First-principles data

Crystal; Space group; Method; Remark; Highest spin moment of any atom [μ_B]
Hg4MnSe2Te3; Imm2; HSE06; not the ground state; 4.646